[evGW0@PBEsol] MgCdZnSe3 (R3m, rhombohedral), constrained to the MgCdZnS3 lattice: calculated Eg = 2.66 eV
[hybrid DFT (HSE06)] ordered In0.6Ga0.4As0.2Sb0.8 (R3m, rhombohedral), uniaxial [0001] strain of -2.25%, laterally clamped: calculated Eg = 0.27 eV
[DFT (LDA)] Hf2SnSe6 (P-3m1, trigonal), +1% equibiaxial strain in (0001) (remark: doubtful: the gap is so narrow that the bands may be crossed or inverted): calculated Eg = 0.11 eV
[hybrid DFT (HSE06)] ordered Rb2KAu2Br0.5Cl0.5 (Imm2, orthorhombic): calculated Eg = 0.93 eV
[vdW-DF3-opt1] AgAuS2 (C2/m, monoclinic): calculated Eg = 0.00 eV
[hybrid DFT (HSE06)] InAl2PAs2 (Imm2, orthorhombic), under 2 GPa: calculated Eg = 2.17 eV
[hybrid DFT (HSE06)] SrCdSi (I-4m2, tetragonal), constrained to the SrAgSi lattice: calculated Eg = 0.00 eV
[BLYP] NaLiZrSe3 (C2/m, monoclinic), -1.6% equibiaxial strain in (001): calculated Eg = 1.02 eV